According to r2SCAN, SrSnF$_6$ (space group R-3, no. 148) has a formation energy of -3.32 eV atom⁻¹.

At the PET-OMat-S (machine-learned potential) level, ScNb$_2$Al$_4$ (space group I4/mmm, no. 139) (remark: without LO-TO splitting) shows a maximum zone-center phonon frequency (no LO-TO splitting) of 389 cm^-1.